Simulation summary

We ran r²SCAN+rVV10 on the etch step *Ge + *OH + HCl(g) → *Ge-Cl + H2O(g) (HCl turning OH into H2O; once the site has reacted with 1 HCl) on bare GeO₂ rutile (110) (1.07 nm² cell) (remark: sensitive to the slab's thickness) and found that its product Ge-Cl bond length (new bond) is 2.18 Å.